crystal	symmetry	system	method	remark	result
Sc3Zr3Ru3CuPt2	Imm2, No. 44	-	HSE06	-	N(E) within ~0.4 eV of EF 0.369 states/eV per atom; mixing energy relative to ScZrRuPt and ScZrRuCu in the F-43m structure -28.27 meV/atom
Mg3Cu3S4Te2	P3m1, No. 156	at 2 GPa	HSE06	-	N(E) within ~0.4 eV of EF 0.428 states/eV per atom
Ti4Zr4Bi3Sb	Amm2, No. 38	-	SOGGA	-	N(E) within ~0.4 eV of EF 0.992 states/eV per atom
VRh	Cmcm, No. 63	-	HSE06	-	N(E) within ~0.4 eV of EF 0.433 states/eV per atom; polycrystalline shear modulus in the Voigt-Reuss-Hill approximation 128.4 GPa; Young's modulus (Voigt–Reuss–Hill average) 331.6 GPa; polycrystalline Poisson's ratio ν (Hill average) 0.291; aggregate compressional wave velocity VP 6.721 km s⁻¹; shear sound speed (polycrystalline) 3.650 km s⁻¹
Sr2Pt3Cu	R-3m, No. 166	-	r²SCAN	-	N(E) within ~0.4 eV of EF 0.428 states/eV per atom; highest Γ-point phonon frequency of the simulation cell 194.9 cm-1
SrPb5Si2Cl4	C2/m	-	HSE06	-	N(E) within ~0.4 eV of EF 0.120 states/eV per atom; highest Γ-point phonon frequency of the simulation cell 314.8 cm-1
Ti6Nb2VZn3	Cmmm, No. 65	-	SOGGA11	-	N(E) within ~0.4 eV of EF 1.378 states/eV per atom
WIn2AsO8	Cmmm, No. 65	on the lattice of WIn2SbO8	LDA	-	N(E) within ~0.4 eV of EF 0.107 states/eV per atom
Mg2Ag3Sn	C2/m, No. 12	-	BEEF-vdW	doubtful: the cells may differ in a second way, such as a distortion that only some of them made, so their differences needn't come from the stated change	N(E) within ~0.4 eV of EF 0.275 states/eV per atom
Sc3HfZr2Ni6	C2/m, No. 12	+2% biaxial strain in the (001) plane	vdW-DF3-opt1	-	N(E) within ~0.4 eV of EF 0.888 states/eV per atom
Zr3Sc3Ru2Pd4	I4/mmm, No. 139	-	r²SCAN	-	N(E) within ~0.4 eV of EF 0.633 states/eV per atom; polycrystalline shear modulus in the Voigt-Reuss-Hill approximation 49.18 GPa; Young's modulus (Voigt–Reuss–Hill average) 132.6 GPa; second-order elastic constant C11 207.8 GPa; second-order elastic constant C12 111.8 GPa; second-order elastic constant C13 119.3 GPa
Zn6S5Se	C2/m, No. 12	-	PBEsol	-	N(E) within ~0.4 eV of EF 0.280 states/eV per atom
TiMoN2	P-6, No. 174	on the lattice of ZrMoN2	HSE06	-	N(E) within ~0.4 eV of EF 0.178 states/eV per atom
rock-salt GaTe	Fm-3m	-	r²SCAN	-	N(E) within ~0.4 eV of EF 0.350 states/eV per atom
Cd3HgSe4	Pm-3m, No. 221	-	HSE03	-	N(E) within ~0.4 eV of EF 0.163 states/eV per atom; highest Γ-point phonon frequency of the simulation cell 153.0 cm-1
ZrIr2Ga	I4/mmm, No. 139	-	r²SCAN	-	N(E) within ~0.4 eV of EF 0.241 states/eV per atom; highest Γ-point phonon frequency of the simulation cell 274.0 cm-1